Simulation summary

We ran r2SCAN+rVV10 on TaCl5 adsorbed on the clean C54 TiSi2(001) surface (molecularly adsorbed at 0.64 per nm²) (remark: the thin slab distorts; the surface is metastable, as it has a lower form; at best metastable, as a reacted form is lower in r2SCAN+rVV10) and found that its min. d(Ta–Ti), adsorbate Ta to surface Ti is 3.13 angstrom, its min. d(Cl–Ti), adsorbate Cl to surface Ti is 2.38 angstrom, its min. d(Ta–Si), adsorbate Ta to surface Si is 2.55 angstrom and its largest change in Ta-Cl bond length on adsorption is 0.340 angstrom.